DFT results

crystal  system  method  remark  quadrupole coupling C_Q of ¹⁷O [MHz]
low-density non-crystalline InGaZnO4 (mass density 5.24 g/cm³)  O atom (bonded to 2 In and 2 Ga; to 1 In and 2 Ga without the defect; 3.04 Å from the defect) at an O vacancy holding two H (charge +2; as one H on metal and a hydroxyl; the missing O was bonded to 2 Ga and 2 Zn; nearest metals Ga at 1.8 Å, Ga at 1.9 Å, Zn at 2.6 Å, Zn at 3.4 Å and Zn at 3.6 Å)  HSE06 on r2SCAN geometries  such values missed their lab check; a learned potential made the glass; includes a lasting rearrangement of the glass  -3.33